| formula | case | functional | remark | zero-point correction to the co-adsorption energy of both molecules before reaction [eV] |
|---|---|---|---|---|
| α-cristobalite SiO2(101) with 4.9 single silanols per nm² | etch step (*O)2SiF2 + HF(g) + NH3(g) → (*O)SiF3 + *OH + NH3(g) (HF breaking the Si-O back bond, with NH3 as the proton's relay; once the site has reacted with 1 HF), 1.63 nm² cell | r2SCAN+rVV10 | a proton is already shared or passed in the adsorbed state | 0.26 |